Calculated properties

1. YScPd(101̄0) surface (P6̄2m, No. 189), 18.3 Å film: r2SCAN N(E) within ~0.2 eV of EF 1.129 states/eV per atom
2. NiCu₈(001) surface (I4/mmm, No. 139), 3.6 Å film: N12 N(E) within ~0.2 eV of EF 0.456 states/eV per atom
3. MoCo₂Pt, (100)-oriented slab, about 7 Å thick: TM N(E) within ~0.2 eV of EF 1.053 states/eV per atom, DOS spin polarization near EF -22.18 %, maximum site-projected spin moment 1.465 μ_B
4. LaNiSiN (P4/nmm), (100) surface, 9.5 Å film: HSE06 N(E) within ~0.2 eV of EF 0.329 states/eV per atom
5. NbPtGe(112̄0) surface (P6̄m2, No. 187), 12.9 Å film: LDA (remark: doubtful) N(E) within ~0.2 eV of EF 0.685 states/eV per atom
6. BiMnSe₃(010) surface (P2₁/m, No. 11), 7.3 Å film: MS1 N(E) within ~0.2 eV of EF 0.203 states/eV per atom, DOS spin polarization near EF 20.74 %, maximum site-projected spin moment 3.608 μ_B
7. Ca3InO (P63/mmc), (11-20) surface, 10.2 Å film: HSE06 N(E) within ~0.2 eV of EF 0.483 states/eV per atom
8. Pt₃Se₄Te₂ (Cm, No. 8): LDA N(E) within ~0.2 eV of EF 0.338 states/eV per atom
9. TiTa2W2Mo4 (C2/m): PBEsol N(E) within ~0.2 eV of EF 0.542 states/eV per atom
10. Ti₃Al (I4/mmm, No. 139): HSE12s N(E) within ~0.2 eV of EF 0.629 states/eV per atom, mean magnitude of the group velocity on the Fermi surface 3.302 10⁵ m/s
11. Mg₇In₂Ga₂(100) surface (C2/m, No. 12), 10.3 Å film: WC (remark: doubtful) N(E) within ~0.2 eV of EF 0.411 states/eV per atom
12. CoNiCuAl₂(112̄0) surface (P3m1, No. 156), 7.8 Å film: vdW-DF2 N(E) within ~0.2 eV of EF 0.744 states/eV per atom
13. BiTeSe₄ (P2/m, No. 10), free-standing 2D crystal, 1 layer: mTASK N(E) within ~0.2 eV of EF 0.571 states/eV per atom
14. Rh₂Co(101̄0) surface (P3̄m1, No. 164), 6.8 Å film: PBEsol N(E) within ~0.2 eV of EF 1.642 states/eV per atom, DOS spin polarization near EF -13.47 %, maximum site-projected spin moment 1.941 μ_B
15. Zr₈Bi(001) surface (I4/mmm, No. 139), 6.3 Å film: r2SCAN+SOC N(E) within ~0.2 eV of EF 1.204 states/eV per atom
16. Fe₃Co₂Pt₄Ni(110) surface (Pmm2, No. 25), 4.3 Å film: HSE12s N(E) within ~0.2 eV of EF 0.317 states/eV per atom, DOS spin polarization near EF 0.25 %, maximum site-projected spin moment 3.632 μ_B